We ran r²SCAN-D4//ωB97X-D3(BJ) on the exchange reaction MoO2Cl2(g) + In(CH3)3(g) → MoO2(CH3)Cl(g) + In(CH3)2Cl(g) (remark: not checked against measurements; DFT didn't confirm the whole path; part of the path wasn't followed, so the barrier may be higher) and found that its H(TS) − ΣH(isolated reactants) at 298 K for the singlet path is -12.7 kJ/mol.
When interstitial Zr in monoclinic ZrO2 in P21/c (net spin 0 μB at charge +2 and 1 μB at charge +1) is calculated with HSE06 hybrid DFT (remark: a lower electronic state was found; such values missed their lab check), the full width at half maximum of the emission band at 0 K for electron capture at charge +2 is 0.45 eV.
When a regular Si-N bond near the nitridated SiO2/4H-SiC interface on either polar face of 4H-SiC (0.3 Å into the amorphous SiO2 from interface 1, the Si face, (0001), of 4H-SiC against nitrided SiO2, total charge 0, reaction: Si-N + HF → Si-F + H-N) is calculated with HSE06 + transition-state theory with a kT/h prefactor (remark: one path at one site in one model; an end point may not be fully relaxed; more than one step, with one saddle converged; not checked against measurements), the log10 k_r (s⁻¹, ZPE-corrected, T = 125 °C) is 2.2 and the log10 k_r (s⁻¹, ZPE-corrected, T = 400 °C) is 6.8.
When chd adsorbed on Ru(0001) precovered with 1.3 PhEt per nm² (1.59 nm² cell, PhEt: ethylbenzene, chd: 1,3-cyclohexadiene) is calculated with r²SCAN+rVV10//rev-vdW-DF2 (remark: the same calculation in rev-vdW-DF2 missed its lab check on clean surfaces), the energy of adsorption (negative = exothermic) is -2.38 eV.